Computed values

r2SCAN+rVV10//rev-vdW-DF2 predicts that O2 on O/Ru(10-15) at an O precoverage of 8.9 atoms/nm² (simulation cell of 1.35 nm² in the surface plane) (remark: the same calculation in rev-vdW-DF2 missed its lab check on clean surfaces; the layer rearranges into a higher form than its reference, and a lower one may exist; the search may have missed a lower arrangement of the layer) has an adsorption energy (negative values indicate binding) of -1.78 eV.